Ca16VSi7O32 (space group P1) | r2SCAN | rigidity modulus 52 GPa | Young's modulus 134 GPa
spinel MnGa2O4 | r2SCAN+rVV10 | total magnetic moment per atom 0.00 μ_B/atom
Cu9Co3B8O24 (space group P1), neutral O vacancy (V_O) | r2SCAN+U | net magnetic moment of the vacancy supercell relative to the pristine supercell 2 μB
K2Y4Cu4Se9 (space group C2/m) | r2SCAN | incompressibility 50 GPa
Mg2Sn2SbP3 (space group C2) | r2SCAN+rVV10 | rigidity modulus 26 GPa | Young's modulus 67 GPa
NaCuO (space group I4/mmm), neutral O vacancy | r2SCAN | net magnetic moment of the vacancy supercell relative to the pristine supercell 0.00 μB
CuCd3AlTe5 (space group C2221) | r2SCAN+rVV10 | rigidity modulus 17 GPa | Young's modulus 46 GPa
HfSnO4 (space group Cmmm), (100) surface | r2SCAN | H adsorption energy at an anion site -0.74 eV